Computed values

YPd14Sn (space group P4/mmm) by r2SCAN => real permittivity ε′ at 633 nm -8.8, imaginary dielectric function ε2(633 nm) 18
As₃CaGeRh₆ (space group P6̄m2) by r2SCAN => real permittivity ε′ at 633 nm 4.4, imaginary dielectric function ε2(633 nm) 21
Al₂TaV (space group P4/mmm) by r2SCAN => real permittivity ε′ at 633 nm -6.6, imaginary dielectric function ε2(633 nm) 19
NbPd₈ (space group I4/mmm) by r2SCAN => real permittivity ε′ at 633 nm -4.8, imaginary dielectric function ε2(633 nm) 32
AgGa₄Ir₃La₂ (space group P4̄m2) by r2SCAN => real permittivity ε′ at 633 nm -0.78, imaginary dielectric function ε2(633 nm) 17
MgPdSn (space group P6̄2m) by r2SCAN => real permittivity ε′ at 633 nm -5.4, imaginary dielectric function ε2(633 nm) 17
Cu₂InZn (space group P4/mmm) by r2SCAN => real permittivity ε′ at 633 nm -15, imaginary dielectric function ε2(633 nm) 36
InMgPd (space group Pnma) by r2SCAN => real permittivity ε′ at 633 nm -9.1, imaginary dielectric function ε2(633 nm) 14
CaMg₉Ni₃ (space group C2/m) by r2SCAN => real permittivity ε′ at 633 nm -11, imaginary dielectric function ε2(633 nm) 21
Ru₃Ti₂Y (space group P4/mmm) by r2SCAN => real permittivity ε′ at 633 nm 9.0, imaginary dielectric function ε2(633 nm) 35
Sr2PdAuSb2 (space group P-6m2) by r²SCAN+rVV10 => real permittivity ε′ at 633 nm 7.2, imaginary dielectric function ε2(633 nm) 12
Ba₂CaIn₃Pt₄ (space group P4̄m2) by r2SCAN => real permittivity ε′ at 633 nm -5.3, imaginary dielectric function ε2(633 nm) 12
B₄Mo₂Ta (space group Immm) by r2SCAN => real permittivity ε′ at 633 nm -16, imaginary dielectric function ε2(633 nm) 23
Al₃CaCu (space group I4mm) by r2SCAN => real permittivity ε′ at 633 nm 2.0, imaginary dielectric function ε2(633 nm) 24
B₂CrTa (space group Amm2) by r2SCAN => real permittivity ε′ at 633 nm 4.8, imaginary dielectric function ε2(633 nm) 17
MnNiZn2 (space group Fm-3m) by r2SCAN => real permittivity ε′ at 633 nm -4.2, imaginary dielectric function ε2(633 nm) 12